Q: What does r2SCAN+rVV10 give for a surface Zr atom (bonded to 6 O, and to O of the adsorbate; 1.6 Å below the adsorbate-free surface's top heavy atom; one of 2 alike) beside the adsorbed product of the step O-H* + MoO2Cl2 → O-MoO2Cl* + HCl on hydroxylated m-ZrO2(-111) at a bridging OH coverage of 4.5 nm⁻² (coverage 0.75 per nm²) (remark: the product may have lower forms)?
A: The shortest Zr-O bond distance is 2.04 Å, the maximum bond distance r_max(Zr–O) is 2.32 Å and the distance from surface Zr to the bonded O atom of the adsorbate is 2.33 Å.